First-principles data

At the BEEF-vdW level, a neutral P-on-Zn antisite in BaZn3P3 in Pm-3n (28-atom cell) shows a density of states N(E) averaged over approximately EF ± 0.4 eV of 0.130 states/eV per atom.

According to BEEF-vdW, a neutral platinum vacancy defect (Vac_Pt) (next to 4 Al, 4 Mn and 4 Ti) in Al₂PdPt₂MnTi₂ in P-4m2, tetragonal (32-atom cell) has a density of states N(E) averaged over approximately EF ± 0.4 eV of 0.573 states/eV per atom.

At the hybrid DFT (HSE06) level, Ba substituting for Ca in CaYPd4In2 in P-6m2 (1 in 4) shows a density of states N(E) averaged over approximately EF ± 0.4 eV of 0.417 states/eV per atom.

At the EV93 level, neutral interstitial indium (Inᵢ) in Bi₃In₄Au₄Sb in Cm, monoclinic (36-atom cell) shows a density of states N(E) averaged over approximately EF ± 0.4 eV of 0.409 states/eV per atom.

At the optPBE-vdW level, a neutral Mo vacancy in W3MoC4 in P-6m2 (32-atom cell) shows a density of states N(E) averaged over approximately EF ± 0.4 eV of 0.244 states/eV per atom.

According to TM, neutral niobium on the titanium site (Nb_Ti) (site 1 of 4) in NbTi₄HfN₆ in P4mm, tetragonal (48-atom cell) has a density of states N(E) averaged over approximately EF ± 0.4 eV of 0.405 states/eV per atom.

At the DFT (r2SCAN) level, a neutral titanium vacancy defect (Vac_Ti) (4-fold site) in Ti₃Ge₂ in P4/mbm, tetragonal (30-atom cell) shows a density of states N(E) averaged over approximately EF ± 0.4 eV of 0.739 states/eV per atom.

According to DFT-PBEsol, a neutral niobium vacancy defect (Vac_Nb) in Mo₂WNb in P4/mmm, tetragonal (32-atom cell) has a density of states N(E) averaged over approximately EF ± 0.4 eV of 0.655 states/eV per atom.

At the DFT (r2SCAN) level, Co₁₀WMoTa₄ in Fmmm, orthorhombic shows a density of states N(E) averaged over approximately EF ± 0.4 eV of 0.917 states/eV per atom and an enthalpy of mixing ΔH_mix from the Pmmm end members Ta₂WCo₅ and Ta₂MoCo₅ of -0.248 meV/atom.

According to r²SCAN+rVV10, CoHfAs in Pnma, orthorhombic has a density of states N(E) averaged over approximately EF ± 0.4 eV of 0.387 states/eV per atom.

At the hybrid DFT (HSE06) level, Sc₅Se₄ in I4/m, tetragonal shows a density of states N(E) averaged over approximately EF ± 0.4 eV of 0.631 states/eV per atom.

At the DFT-PBEsol level, hafnium-site scandium (Sc_Hf) (6-fold site) in RhHf₂ in Fd-3m, cubic (1 in 16) shows a density of states N(E) averaged over approximately EF ± 0.4 eV of 0.932 states/eV per atom.

At the DFT (LDA) level, cobalt-site magnesium (Mg_Co) (12-fold site) in γ′-tetracobalt nitride (12.5% Mg) shows a density of states N(E) averaged over approximately EF ± 0.4 eV of 1.042 states/eV per atom, a spin polarization near the Fermi level of -41.13 %, a net spin magnetisation per cell of 8.757 μB and a max. atomic spin moment ms of 1.861 μB.

According to rMS-RPBEl, neutral interstitial arsenic (Asᵢ) in Ti₄As₃ in I-43d, cubic (28-atom cell) has a density of states N(E) averaged over approximately EF ± 0.4 eV of 0.705 states/eV per atom.

According to DFT-PBEsol, a neutral chromium vacancy defect (Vac_Cr) in Cr₄WTa in F-43m, cubic (24-atom cell) has a density of states N(E) averaged over approximately EF ± 0.4 eV of 1.084 states/eV per atom.

According to DFT-PBEsol, Cu4SnPb7 in P-43m (remark: doubtful) has a density of states N(E) averaged over approximately EF ± 0.4 eV of 0.577 states/eV per atom.

At the r²SCAN+SOC level, neutral interstitial yttrium (Yᵢ) in Ga₉ScY₂ in P4/mmm, tetragonal (24-atom cell) shows a density of states N(E) averaged over approximately EF ± 0.4 eV of 0.382 states/eV per atom.

According to MS0, CuYMg₄ in Cmmm, orthorhombic has a density of states N(E) averaged over approximately EF ± 0.4 eV of 0.512 states/eV per atom.

At the DFT-PBEsol level, TiPdNiGa in F-43m shows a density of states N(E) averaged over approximately EF ± 0.4 eV of 0.753 states/eV per atom.

According to v2-sregTM, sulfur-site arsenic (As_S) (site 4 of 4) in VWS₂Se₂ in P1, triclinic (1 in 8) (remark: doubtful: the cell may not be fully relaxed) has a density of states N(E) averaged over approximately EF ± 0.4 eV of 0.581 states/eV per atom.

At the DFT (LDA) level, NbTiHfSi₆ in Cm, monoclinic shows a density of states N(E) averaged over approximately EF ± 0.4 eV of 0.613 states/eV per atom.

According to DFT (r2SCAN), tin-site germanium (Ge_Sn) in zeta-Sn₃Cu₁₀ in P6₃/m, hexagonal (1 in 6) has a density of states N(E) averaged over approximately EF ± 0.4 eV of 0.220 states/eV per atom.

According to DFT (r2SCAN), platinum-site nickel (Ni_Pt) (site 2 of 4) in SnPt₉Zr₂ in P4/mmm, tetragonal (1 in 18) has a density of states N(E) averaged over approximately EF ± 0.4 eV of 0.235 states/eV per atom.

According to hybrid DFT (HSE06), a neutral platinum vacancy defect (Vac_Pt) in PtPdRb₂O₄ in Pm, monoclinic (32-atom cell) (remark: doubtful: the average over energy may be far from the value at the Fermi level itself, and can even change the other way) has a density of states N(E) averaged over approximately EF ± 0.4 eV of 0.300 states/eV per atom.